DFT results

1. gallium zinc oxide (amorphous, 5 Ga per 1 Zn), Ga atom (with a share of the trapped electrons; neighbours O at 1.97, 1.97, 2.04 and 2.08 Å; nearest metal Ga at 2.44 Å; 2.24 Å from the defect) at interstitial H (charge -1; as a hydroxyl; nearest metals Ga at 2.2 Å, Zn at 2.5 Å, Ga at 2.5 Å, Ga at 2.7 Å and Ga at 3.1 Å): DFT (r2SCAN) (remark: such values missed their lab check; a learned potential made the glass; metals trap two of the electrons; includes a lasting rearrangement of the glass) quadrupole coupling C_Q of ⁷¹Ga -23.3 MHz, field-gradient asymmetry η 0.73
2. gallium zinc oxide (amorphous, 2 Ga per 1 Zn), Ga atom (with a share of the trapped electrons; neighbours O at 1.93, 1.94 and 1.96 Å; nearest metal Ga at 2.58 Å; 3.93 Å from the defect) at interstitial H (charge -1; as a hydroxyl; nearest metals Ga at 2.5 Å, Zn at 2.5 Å, Zn at 2.5 Å, Ga at 3.0 Å and Ga at 3.0 Å): HSE06 on r2SCAN geometries (remark: such values missed their lab check; a learned potential made the glass; metals trap two of the electrons; includes a lasting rearrangement of the glass) quadrupole coupling C_Q of ⁷¹Ga -28.6 MHz, field-gradient asymmetry η 0.30
3. indium gallium oxide (amorphous, 1 In per 5 Ga), Ga atom (bonded to 5 O; 2.47 Å from the defect) at interstitial H (charge -1; as a hydroxyl; nearest metals Ga at 2.5 Å, In at 2.7 Å, Ga at 2.7 Å, Ga at 2.9 Å and Ga at 2.9 Å): HSE06 on r2SCAN geometries (remark: such values missed their lab check; a learned potential made the glass; metals trap two of the electrons, and in HSE06 such forms are almost never as stable as charge +1) quadrupole coupling C_Q of ⁷¹Ga 6.7 MHz
4. gallium zinc oxide (amorphous, 1 Ga per 1 Zn), Ga atom (bonded to 4 O; 2.40 Å from the defect) at an O vacancy holding two H (charge +2; as one H on metal and a hydroxyl; the missing O was bonded to 2 Ga and 1 Zn; nearest metals Ga at 1.7 Å, Ga at 1.9 Å, Zn at 2.3 Å, Zn at 2.7 Å and Ga at 3.4 Å): DFT (r2SCAN) (remark: such values missed their lab check; a learned potential made the glass) quadrupole coupling C_Q of ⁷¹Ga 17.0 MHz, field-gradient asymmetry η 0.55
5. Ga2O3 with an amorphous structure, Ga atom (with a share of the trapped electrons; neighbours O at 1.88, 1.96 and 2.01 Å; nearest metal Ga at 2.50 Å; 3.27 Å from the defect) at interstitial H (charge -1; as a hydroxyl; nearest metals Ga at 2.4 Å, Ga at 2.4 Å, Ga at 2.5 Å, Ga at 3.0 Å and Ga at 3.2 Å): HSE06 on r2SCAN geometries (remark: such values missed their lab check; a learned potential made the glass; metals trap two of the electrons; the sign means little, as η is near 1) quadrupole coupling C_Q of ⁷¹Ga -25.7 MHz, field-gradient asymmetry η 0.93
6. amorphous InGaZnO_x (In/Ga/Zn molar ratio 3/2/1), Ga atom (bonded to 5 O at 1.88 to 2.00 Å), melt-quench model no. 8, without defects: r2SCAN with semicore states (remark: such values missed their lab check; a learned potential made the glass) quadrupole coupling C_Q of ⁷¹Ga 8.9 MHz
7. indium gallium oxide (amorphous, 1 In per 2 Ga), Ga atom (bonded to 4 O; 2.50 Å from the defect) at interstitial H (charge -1; as a hydroxyl; nearest metals Ga at 2.5 Å, Ga at 2.6 Å, In at 2.7 Å, In at 3.2 Å and Ga at 3.2 Å): DFT (r2SCAN) (remark: such values missed their lab check; a learned potential made the glass; metals trap two of the electrons, and in HSE06 such forms are almost never as stable as charge +1) quadrupole coupling C_Q of ⁷¹Ga -18.4 MHz, field-gradient asymmetry η 0.57
8. amorphous InGaZnO_x (In/Ga/Zn molar ratio 2/3/1), Ga atom (bonded to 5 O; 3.93 Å from the defect) (the higher in coupling of 2 such) at an O vacancy holding one H (charge +1; as H on metal; the missing O was bonded to 2 Ga and 1 Zn; nearest metals Ga at 1.7 Å, Ga at 1.7 Å, Zn at 2.6 Å, Ga at 3.5 Å and Zn at 3.5 Å): DFT (r2SCAN) (remark: such values missed their lab check; a learned potential made the glass; includes a lasting rearrangement of the glass) quadrupole coupling C_Q of ⁷¹Ga -7.5 MHz, field-gradient asymmetry η 0.80